DFT results

crystal; system; functional; remark; result
near-interface H interstitial at coherently strained Al0.25Ga0.75As on GaAs(001); 5.6 Å into the Al0.25Ga0.75As from interface 1, bonded to 1 As + 1 Ga at charge +1, bonded to 1 Al at charge -1; HSE06 hybrid DFT; "one site in one model; a metastable level; this method missed its lab check"; "position of the vertical +1 → 0 level above the top of the valence band of GaAs 1.42 eV; reorganisation energy released in charge state 0 after vertical charge transition from +1 0.23 eV; position of the vertical 0 → +1 level above the top of the valence band of GaAs 0.83 eV; reorganisation energy released in charge state +1 after vertical charge transition from 0 0.36 eV; ΔQ (+1/0) 2.7 amu^½ Å"
near-interfacial As-centered dangling bond (back-bond atoms: 2 Ga) in Al2O3-covered, As-terminated GaAs(001); interface 1 (Al2O3 on the upper As-terminated GaAs(001) face), 0.7 Å into the GaAs; HSE06 hybrid DFT; "one site in one model; a metastable level; this method failed its lab check on Si and SiC"; "position of the vertical 0 → -1 level above the top of the valence band of GaAs 1.26 eV; reorganisation energy released in charge state -1 after vertical charge transition from 0 0.60 eV; position of the vertical -1 → 0 level above the top of the valence band of GaAs 0.01 eV; reorganisation energy released in charge state 0 after vertical charge transition from -1 0.65 eV; ΔQ (0/-1) 6.8 amu^½ Å"